Simulation summary

HSE06 predicts that C4H4N6S4Zn [P212121] has a calculated least direct gap of 4.14 eV and a calculated band gap with spin-orbit coupling of 4.14 eV.
r2SCAN gives Ba5In4Ga [P4/mmm] a nearest neighbours (Ba–Ga) of 3.60 Å and a nearest neighbours (Ba–In) of 3.70 Å.
r2SCAN predicts that MoPt2GeSi2 [Pmc21] has an interband ε2 (3 eV) of 16 and an interband ε2 (5 eV) of 14.
r2SCAN gives CsCo2S2 [I4/mmm] a reflectance (450 nm) of 16 %, a reflectance (550 nm) of 35 %, a reflectance (633 nm) of 25 % and a reflectance (650 nm) of 23 %.